Computed values

We ran LAK on Mn2ZrTiO6 (R3) and found that its magnetization M is 0.00 μB per atom.
When CuGeO2 (P4/nmm, #129) is calculated with DFT (LDA), the electronic density of states near the Fermi level (within about 0.2 eV) is 0.275 states/eV per atom.
When IrMoO5 (Pmma, #51) (under +1.2% shear between [001] and [010]) is calculated with PET-MAD-S 1.6 (machine-learned potential), the energy relative to the unstrained structure is 0.388 meV atom⁻¹ and the shear stress component is 0.864 GPa.
When In3GaSe3S (P3m1, #156) is calculated with r2SCAN+D3(BJ), the cell volume per atom is 27.5 Å³/atom.
We ran SevenNet-0 (machine-learned potential) on In4P3Sb (Amm2) (+1.2% uniaxial strain along [010]) and found that its energy relative to the unstrained structure is 0.582 meV atom⁻¹ and its axial stress under uniaxial loading (tensile positive) is 0.538 GPa.
We ran HSE06@PBE on BaSrHf2O6 (P4/mmm) (P4/mmm order with 67% unlike pairs) and found that its computed bandgap is 5.45 eV.
We ran DFT-PBE on SnGe (R-3m) and found that its electronic density of states near the Fermi level (within about 0.2 eV) is 0.174 states/eV per atom and its mean Fermi velocity ⟨v_F⟩ is 5.213 10⁵ m/s.
When SiC (silicon carbide) (R-3m, #166) is calculated with DFT (LDA), the C33 is 513.8 GPa and the C44 is 120.8 GPa.
When hexagonal tungsten mononitride (P-6m2, #187) (under +1.8% shear between [11-20] and [0001]) is calculated with PET-OMAD-S (machine-learned potential), the energy relative to the unstrained structure is 0.818 meV atom⁻¹ and the shear stress component is 1.372 GPa.
We ran DFT-PBE on Li2SnMoO6 (R3, #146) and found that its D_calc is 5.031 g/cm^3, its mean distance to the closest neighbouring atom is 1.948 Å, its a is 5.187 Å, its unit cell dimension c is 13.79 Å and its average nearest-neighbor distance at the 6-coordinate Sn site is 2.089 Å.
When WGeSi (Cm, #8) (under uniaxial strain of +3% in the [010] direction) is calculated with DFT-PBEsol (remark: doubtful), the electronic density of states near the Fermi level (within about 0.2 eV) is 0.131 states/eV per atom.
When ordered Si0.5Ge0.5 (R3m, #160) is calculated with GW (G0W0@PBE), the computed smallest valence-to-conduction band gap at the same k-point is 0.905 eV.
When LiLaZn4Ge4 (P4mm, #99) is calculated with optB88-vdW, the cell volume per atom is 20.0 Å³/atom.
We ran DFT-PBE on GaAlPSb (R3m, #160) and found that its cell volume per atom is 25.1 Å³/atom.
We ran DFT-PBEsol on Mg2SnZnO4 (I4mm, #107) (P = 6 GPa) and found that its cell volume per atom is 11.0 Å³/atom.
When Ga3ScAl2N6 (P31m, #157) ((0001) plane strained biaxially by +1%) is calculated with DFT-PBE, the hole effective mass m_h* harmonically averaged over directions is 1.055 m_0.
We ran DFT-PBEsol on HfGeO4 (hafnium germanate) (Pmn2_1, #31) and found that its m_e* is 0.36 m_0.
We ran DFT-PBE on Sr2ZrHfO6 (Pmm2, #25) (remark: doubtful) and found that its hole effective mass m_h* harmonically averaged over directions is 1.391 m_0.
We ran PBE+D3(BJ) on In2PI (R3m, #160) and found that its D_calc is 4.763 g/cm^3, its mean distance to the closest neighbouring atom is 2.793 Å, its a is 4.211 Å, its unit cell dimension c is 26.40 Å and its average nearest-neighbor distance at the 3-coordinate I site is 3.089 Å.
When Mg2EuCu9 (P6_3/mmc, #194) is calculated with DFT (LDA), the cell volume per atom is 13.8 Å³/atom.
When NiCuAl2 (P4/mmm, #123) ((110) plane strained biaxially by -4.5%) is calculated with MACE-MPA-0 (machine-learned potential), the energy relative to the unstrained structure is 51.16 meV atom⁻¹ and the mean in-plane normal stress in the tension-positive convention is -16.06 GPa.
When LaBi2FeO6 (R3, #146) is calculated with PET-OMat-S (machine-learned potential) (remark: without LO-TO splitting), the top zone-centre optical mode is 553 cm^-1.
We ran PBEsol+U on clinopyroxene CaFeSi2O6 and found that its maximum local spin moment is 3.680 μB.
We ran DFT (LDA) on CdZnSSe (P3m1, #156) (under uniaxial strain of +1.2% in the [0001] direction) and found that its cell volume per atom is 23.0 Å³/atom.